DFT-r2SCAN gives Rh2CuSb in Fm-3m an interband part of Im ε(ω) at a photon energy of 0.5 eV of 16, an interband part of Im ε(ω) at a photon energy of 0.75 eV of 24, an interband part of Im ε(ω) at a photon energy of 1 eV of 22, an interband part of Im ε(ω) at a photon energy of 1.25 eV of 24, an interband part of Im ε(ω) at a photon energy of 1.5 eV of 24 and an interband part of Im ε(ω) at a photon energy of 2 eV of 14.
r2SCAN+rVV10 predicts that CaAgBi in P63/mmc has an interband part of Im ε(ω) at a photon energy of 3 eV of 14 and an interband part of Im ε(ω) at a photon energy of 5 eV of 5.1.
DFT-r2SCAN predicts that Fe3Ni in Immm has an interband part of Im ε(ω) at a photon energy of 0.5 eV of 44, an interband part of Im ε(ω) at a photon energy of 0.75 eV of 26, an interband part of Im ε(ω) at a photon energy of 1 eV of 22, an interband part of Im ε(ω) at a photon energy of 1.25 eV of 20, an interband part of Im ε(ω) at a photon energy of 1.5 eV of 19 and an interband part of Im ε(ω) at a photon energy of 2 eV of 15.
DFT-r2SCAN predicts that tetragonal intermetallic ScZr3Zn4 in P4/mmm has an interband part of Im ε(ω) at a photon energy of 0.5 eV of 28, an interband part of Im ε(ω) at a photon energy of 0.75 eV of 34, an interband part of Im ε(ω) at a photon energy of 1 eV of 30, an interband part of Im ε(ω) at a photon energy of 1.25 eV of 21, an interband part of Im ε(ω) at a photon energy of 1.5 eV of 24 and an interband part of Im ε(ω) at a photon energy of 2 eV of 24.
DFT-r2SCAN predicts that monoclinic barium silicide Ba5Si4 in C2/m has an interband part of Im ε(ω) at a photon energy of 3 eV of 11 and an interband part of Im ε(ω) at a photon energy of 5 eV of 6.2.
DFT-r2SCAN predicts that Ag3Sn in I4/mmm has an interband part of Im ε(ω) at a photon energy of 0.5 eV of 59, an interband part of Im ε(ω) at a photon energy of 0.75 eV of 43, an interband part of Im ε(ω) at a photon energy of 1 eV of 26, an interband part of Im ε(ω) at a photon energy of 1.25 eV of 18, an interband part of Im ε(ω) at a photon energy of 1.5 eV of 15 and an interband part of Im ε(ω) at a photon energy of 2 eV of 15.
DFT-r2SCAN predicts that orthorhombic tungsten nickel silicide WNi2Si3 in Pmc21 has an interband part of Im ε(ω) at a photon energy of 0.5 eV of 18, an interband part of Im ε(ω) at a photon energy of 0.75 eV of 13, an interband part of Im ε(ω) at a photon energy of 1 eV of 14, an interband part of Im ε(ω) at a photon energy of 1.25 eV of 20, an interband part of Im ε(ω) at a photon energy of 1.5 eV of 23 and an interband part of Im ε(ω) at a photon energy of 2 eV of 17.
DFT-r2SCAN predicts that orthorhombic holmium cobalt carbide HoCoC2 in Amm2 has an interband part of Im ε(ω) at a photon energy of 3 eV of 12 and an interband part of Im ε(ω) at a photon energy of 5 eV of 5.6.